crystal & system & functional & remark & stable charge state q at E$_{F}$ = E$_{V}$ (In$_{0.5}$Ga$_{0.5}$As) [e] & q(E$_{F}$ = E$_{CBM}$), In$_{0.5}$Ga$_{0.5}$As [e] \\
\hline
an As dangling bond (backed by one As, one Ga and one In) with added F near the interface of Al2O3 on As-terminated In0.5Ga0.5As(001) & 0.9 Å into the In0.5Ga0.5As from interface 1, the upper As-terminated (001) face of In0.5Ga0.5As against Al2O3 & hybrid DFT (HSE06) & one site in one model; shallow levels aren't counted; a lower structure may be missing; the passivant doesn't stay bonded at the defect; the defect moves or rebonds away from this site & -1 & -2 \\